Compound & Symmetry & Functional & Electron effective mass [m₀] \\
\hline
PmHoO₂Te & P2₁/m & r²SCAN & 0.63 \\
CaY₂F₈ & Cm & r²SCAN & 1.10 \\
YCo3O6 & C2/m & r2SCAN+U & 1.30 \\
Ba₈Ga₁₀O₅(BO₃)₁₂ & P1̄ & r²SCAN & 0.54 \\